Calculated properties

SrPd3AgIn (space group P-6m2) by r²SCAN -> size of the Pd NMR quadrupolar coupling CQ 135 MHz, max. NQR freq. (Pd) 40.3 MHz, principal EFG component Vzz at the Ag site -10.9 ×10²¹ V/m², EFG asymmetry (Ag) 0.00, principal EFG component Vzz at the In site -16.8 ×10²¹ V/m², EFG asymmetry (In) 0.00
MgPdGa2 (space group Cmcm) by r²SCAN -> size of the Pd NMR quadrupolar coupling CQ 50.1 MHz, max. NQR freq. (Pd) 15.0 MHz, principal EFG component Vzz at the Ga site 3.31 ×10²¹ V/m², EFG asymmetry (Ga) 0.42, size of the Ga NMR quadrupolar coupling CQ 13.7 MHz, max. NQR freq. (Ga) 7.05 MHz
Sr2TaPt7P3 (space group I-4m2) by r²SCAN -> size of the Ta NMR quadrupolar coupling CQ 63.7 MHz, max. NQR freq. (Ta) 13.7 MHz
Pd5Ga2Al (space group Pbam) by r²SCAN -> size of the Al NMR quadrupolar coupling CQ 6.71 MHz, max. NQR freq. (Al) 1.81 MHz
GdYCu2O2S2 (space group P4mm) by r²SCAN -> size of the O NMR quadrupolar coupling CQ 0.738 MHz, max. NQR freq. (O) 0.220 MHz
MgBeS2 (space group P-4m2) by r²SCAN -> size of the Be NMR quadrupolar coupling CQ 0.174 MHz, max. NQR freq. (Be) 0.087 MHz, principal EFG component Vzz at the S site -5.27 ×10²¹ V/m², EFG asymmetry (S) 0.69, size of the S NMR quadrupolar coupling CQ 8.84 MHz, max. NQR freq. (S) 4.75 MHz
Cu2AgZn2Al2 (space group C2/m) by r²SCAN -> size of the Al NMR quadrupolar coupling CQ 0.938 MHz, max. NQR freq. (Al) 0.281 MHz
Y16Mg3Ir4Al (space group R3m) by r²SCAN -> size of the Al NMR quadrupolar coupling CQ 0.830 MHz, max. NQR freq. (Al) 0.249 MHz